[r2SCAN meta-GGA] Ga7As6Sb [No. 8], neutral gallium-site vacancy (site 2 of 7), 42-atom host supercell, chemical potentials taken from the elemental phases: defect formation enthalpy ΔHf = 3.49 eV
[MACE-MPA-0 (machine-learned potential)] Nb6MnRh [No. 200], neutral manganese-on-niobium antisite defect, 32-atom host supercell, chemical potentials taken from the elemental phases: defect formation enthalpy ΔHf = 0.60 eV
[r2SCAN meta-GGA] Ag2SbAlS4 [P1], neutral S vacancy (site 4 of 4), 32-atom cell, from the pure elements (remark: doubtful: it includes the strain energy of another functional's geometry): defect formation enthalpy ΔHf = 1.35 eV
[DFT (PBEsol)] Sc3Ga [No. 221], neutral gallium-site vacancy, 32-atom cell, Sc-rich growth conditions: defect formation enthalpy ΔHf = 2.45 eV
[HSE06 hybrid DFT] Hf3AuN [No. 221], neutral gold-on-hafnium antisite defect, 40-atom host supercell, chemical potentials taken from the elemental phases (remark: doubtful: it includes the strain energy of another functional's geometry): defect formation enthalpy ΔHf = 2.48 eV
[r2SCAN meta-GGA] TaNb3W2C3 [P3m1], neutral W-on-Nb antisite (site 3 of 3), 36-atom cell, from the pure elements: defect formation enthalpy ΔHf = 0.88 eV
[r2SCAN meta-GGA] Cd6SnO8 [No. 225], neutral native tin interstitial, 30-atom host supercell, chemical potentials taken from the elemental phases: defect formation enthalpy ΔHf = 2.13 eV
[r²SCAN+rVV10] TlCdZrF7 [No. 63], neutral thallium-on-zirconium antisite defect, 40-atom host supercell, chemical potentials taken from the elemental phases (remark: doubtful: it includes the strain energy of another functional's geometry): defect formation enthalpy ΔHf = 12.29 eV
[DFT-LDA] Zr2Br5Cl [Amm2], neutral Zr interstitial, 32-atom cell, from the pure elements (remark: doubtful: it includes the strain energy of another functional's geometry): defect formation enthalpy ΔHf = 1.64 eV
[PET-OMat-S+D3(BJ) (machine-learned potential)] Cd2SnBr6 [C2/m], neutral Sn vacancy, 36-atom cell, from the pure elements: defect formation enthalpy ΔHf = 2.10 eV
[r2SCAN meta-GGA] Ti2Ir9Ni [No. 123], neutral iridium-site vacancy (site 3 of 4), 48-atom host supercell, chemical potentials taken from the elemental phases: defect formation enthalpy ΔHf = 2.65 eV
[DFT (PBEsol)] BaHf4S8 [No. 166], neutral sulfur-site vacancy (site 2 of 2), 26-atom host supercell, chemical potentials taken from the elemental phases: defect formation enthalpy ΔHf = 4.21 eV
[DFT (PBEsol)] SrInBi2 [No. 123], neutral native strontium interstitial, 32-atom host supercell, chemical potentials taken from the elemental phases: defect formation enthalpy ΔHf = -0.14 eV
[DFT (PBEsol)] Zr6FeGa2 [No. 189], neutral iron-on-zirconium antisite defect (14-fold site), 27-atom host supercell, chemical potentials taken from the elemental phases: defect formation enthalpy ΔHf = 1.21 eV
[DFT-LDA] Cu2ZnI4 [No. 121], neutral iodine-on-copper antisite defect, 35-atom host supercell, chemical potentials taken from the elemental phases: defect formation enthalpy ΔHf = 0.49 eV
[DFT (PBEsol)] IrCo6Ni5 [No. 65], neutral nickel-site vacancy (site 3 of 3), 36-atom host supercell, chemical potentials taken from the elemental phases: defect formation enthalpy ΔHf = 2.04 eV
[PET-OMat-S (machine-learned potential)] MgIn12Sn3 [No. 123], neutral magnesium-on-indium antisite defect (site 4 of 5), 32-atom host supercell, chemical potentials taken from the elemental phases (remark: doubtful: it relaxed to a cell whose proportions differ from the given one's by over 8%): defect formation enthalpy ΔHf = -0.16 eV
[r2SCAN meta-GGA] MgMoF5 [No. 15], neutral magnesium-on-molybdenum antisite defect, 28-atom host supercell, chemical potentials taken from the elemental phases (remark: not the ground state): defect formation enthalpy ΔHf = -4.16 eV
[r2SCAN meta-GGA] Y8As4PSe3 [No. 166], neutral selenium-on-arsenic antisite defect (site 2 of 2), 32-atom host supercell, chemical potentials taken from the elemental phases: defect formation enthalpy ΔHf = -0.31 eV
[SOGGA] Ca3Cu2Ga9 [No. 12], neutral gallium-site vacancy (6-fold site), 28-atom host supercell, chemical potentials taken from the elemental phases (remark: doubtful: it includes the strain energy of another functional's geometry): defect formation enthalpy ΔHf = 1.41 eV
[r²SCAN+D3(BJ)-ATM] Sn2WMoS8 [P3m1], neutral S-on-Sn antisite (site 1 of 2), 36-atom cell, from the pure elements: defect formation enthalpy ΔHf = 1.74 eV
[r²SCAN+D3(BJ)-ATM] YScGe2 [No. 26], neutral scandium-on-yttrium antisite defect, 32-atom host supercell, chemical potentials taken from the elemental phases (remark: doubtful: it includes the strain energy of another functional's geometry): defect formation enthalpy ΔHf = 0.21 eV
[DFT (PBEsol)] La12InSn3 [No. 123], neutral oxygen interstitial, 32-atom host supercell, chemical potentials taken from the elemental phases: defect formation enthalpy ΔHf = -3.99 eV
[DFT-LDA] Ag5In2Sn [Pmmm], neutral Ag vacancy (site 2 of 4), 32-atom cell, from the pure elements (remark: doubtful: it includes the strain energy of another functional's geometry): defect formation enthalpy ΔHf = 0.27 eV